Calculated properties

| compound | symmetry | system | method | remark | result |
|---|---|---|---|---|---|
| a-Al$_{2}$SiO$_{5}$ | - | reaction Si-O + HCl → Si-Cl + H-O of one molecule with one Si-O bond, one representative site, d(Si–O) = 1.63 Å, ∠Si–O–Si = 137°, attacked Si bound to 4 O, leaving O to 2 Si | r2SCAN+rVV10 | a learned potential made the glass; other bonds change too; includes a lasting rearrangement of the glass | zero-point correction to the energy of the molecule beside the bond before it reacts (relative to the free gas and the empty glass) 0.06 eV; zero-point correction to the transition-state energy (relative to the free gas and the empty glass) 0.11 eV; zero-point correction to the reaction energy (from the free gas and the empty glass) 0.13 eV |
| CH$_{2}$ adsorbed on the mixed aluminum/scandium-terminated (111) face of Al$_{3}$Sc already covered with 8.6 CH$_{3}$ species per square nanometer | - | slab area 1.16 × 10⁻¹⁴ cm² per cell | rev-vdW-DF2 | this method missed its lab check on clean surfaces | formation energy (against CH4(g) and H2(g)) 1.22 eV; change in adsorption energy from the clean surface (positive if weaker) 0.82 eV |
| wurtzite AlN | P63mc | Co on Al's site, charge 0, spin 2, about Cs symmetry, nucleus: Al with 4 N at 1.89 to 1.91 Å, 3.06 Å from the atom with the most spin | HSE | the isotropic part lacks core polarization | principal ²⁷Al hyperfine value (smallest in size) 2.10 MHz; principal ²⁷Al hyperfine value (middle in size) 2.62 MHz; principal ²⁷Al hyperfine value (largest in size) 4.95 MHz |
| Mo(110)/a-SiO$_{2}$/Mo(110) stack with 1.8 extra O atoms per nm² | - | Si atom (bonded to 4 O at 1.57 to 1.67 Å; 3.0 Å from the defect's centre; 4.5 Å into the amorphous SiO2 from the electrode's outer plane) at Mg on Si's site (3.2 Å into the amorphous SiO2 from the electrode's outer plane) in a stack | r2SCAN ΔSCF | atoms' shifts narrowly missed their lab check; one small model of the interface; the stack has a lower, rebuilt form; includes a wider rearrangement of the stack; the oxide's binding energies are probably too high | core-level Si 2p binding energy (from the Fermi level, calibrated to one measured line) 103.15 eV |
| amorphous Ga-Zn oxide (Ga:Zn = 1:2) | - | O atom (bonded to 2 Ga and 1 Zn; 3.05 Å from the defect) at an O vacancy holding one H (charge +1; as H on metal; the missing O was bonded to 1 Ga and 2 Zn; nearest metals Ga at 1.7 Å, Zn at 1.9 Å, Zn at 3.3 Å, Zn at 3.3 Å and Ga at 3.3 Å) | r²SCAN | such values missed their lab check; a learned potential made the glass | quadrupole coupling C_Q of ¹⁷O 5.48 MHz; field-gradient asymmetry η 0.62 |
| a-InGaZnO (In:Ga:Zn = 3:1:2) | - | nearest metal to an H on metal at an O vacancy holding one H (charge -1; with two electrons trapped on metals) | r2SCAN ΔSCF | not checked against measurements; a learned potential made the glass; without the cell's charged background, about 0.2 eV higher per unit of positive charge; most sites may ionize in a larger cell; most sites are probably less stable than at charge +1 | core-level Ga 2p binding-energy shift (relative to its element's mean in the defect-free film, mean over 4 sites where that is Ga) 0.00 eV; core-level Ga 2p binding-energy shift (relative to its element's mean in the defect-free film, lowest of 4 sites where that is Ga) -0.30 eV; core-level Ga 2p binding-energy shift (relative to its element's mean in the defect-free film, highest of 4 sites where that is Ga) 0.53 eV; core-level Zn 2p binding-energy shift (relative to its element's mean in the defect-free film, mean over 9 sites where that is Zn) 0.15 eV; core-level Zn 2p binding-energy shift (relative to its element's mean in the defect-free film, lowest of 9 sites where that is Zn) -0.44 eV; core-level Zn 2p binding-energy shift (relative to its element's mean in the defect-free film, highest of 9 sites where that is Zn) 0.49 eV |
| aqueous-phase scission of the molybdenum–oxygen bond in MoO$_{2}$(OH)-OMoO$_{2}$OH (a molecular model for MoO$_{3}$) by HF | - | 4 additional explicit water molecules, 1 M etchant, pathway in which the metal first binds the incoming group | LC-ωPBE-D3(BJ)/SMD//B3LYP-D4 | this method missed its lab check; the metal has fewer neighbors than in many solids, so may react far more easily than its film; the metal may hold too few waters; ωB97M-V's barriers on metals are below measured ones; forms with a further bridge, which can be much lower, were left out | Gibbs energy barrier at 25 °C (largest rise from the reactants or any minimum reached first) 54.4 kJ/mol; log10 of the Eyring rate per bond in s⁻¹ (25 °C, 1 mol/L of etchant) 3.3 |
| adsorbate-free ZrN(100) | - | ordered monolayer of the phosphonic acid C12H27O3P (R-PO(OH)2 → RPO3H* + ½ H2, R = dodecyl), coverage 4.77 molecules nm⁻², 1 per surface cell | rev-vdW-DF2 | this kind of calculation missed its lab check | monolayer thickness (from the uncoated surface's top atom to the molecules', not counting H) 16.9 Å |